Simulation summary

The band of the torsion of OH bonded to Hf (the higher in wavenumber of 2 such; one mode per cell) at the reacting site before the step O-HfCl(OH)2* + H2O → O-Hf(OH)3* + HCl (earlier: HfCl4 binds at O-H and loses Cl as HCl, then H2O replaces the grafted group's Cl with OH, releasing HCl (twice)) on α-cristobalite SiO2(101) with 4.9 single silanols per nm² (1.6 nm² cell) was studied in r2SCAN+rVV10 (remark: such values missed their lab check in r2SCAN+rVV10; less sure, as it couples to atoms that were held), where its harmonic normal-mode frequency equals 458 cm-1 and its harmonic band position after H → D exchange equals 347 cm-1.